With HSE06, we obtain for Gd2MgZrO6 [P21/c] (elements: Mg and Zr) a lowest E_f(Mg_Zr + Zr_Mg) of 0.63 eV.